DFT results

Si diffusion along the coincidence interface of W(001) with TiN(001) (matched at 8:9 surface cells, rotated by 45°, TiN strained by -0.2% and -0.2%) was studied in RPBE (remark: the same calculation in r2SCAN missed its lab check; an idealized interface), where its segregation energy referenced to the solute's lowest-energy site in bulk W (negative values favor segregation) equals -1.70 eV.
B diffusion along the Σ11 (113)[1-10] symmetric tilt grain boundary in bcc W was studied in PBEsol (remark: the same calculation in r2SCAN missed its lab check), where its segregation energy referenced to the solute's lowest-energy site in bulk W (negative values favor segregation) equals -4.42 eV.